We ran vdW-DF on PbSiGe₁₀ in P1, #1 and found that its ΔE_mix vs. P21 PbGe₅ and P21 SiGe₅ is 18.77 meV per atom.